Simulation summary

hexagonal LaCl3 (P63/m) by r2SCAN+rVV10 => electron effective mass 38.00 m0
Ca3RhZn2 (Pnma) by r2SCAN => ΔE_f -0.38 eV per atom
La4InSnN (Cmcm) by r2SCAN (remark: metallic, and in good metals electrons carry most of the heat) => Pugh's ratio B/G 2.06, compressional wave velocity 3.82 km/s, sound velocity v_T (shear mode) 2.07 km/s, average sound velocity 2.31 km/s, T_Debye 220 K, minimum lattice thermal conductivity 0.45 W/(m·K)
SrCaAl2 (Amm2) by r2SCAN => Sr 4d contribution to N(E_F) in states per eV per Sr atom 0.49, Ca 3d contribution to N(E_F) in states per eV per Ca atom 0.43, Al 3p contribution to N(E_F) in states per eV per Al atom 0.71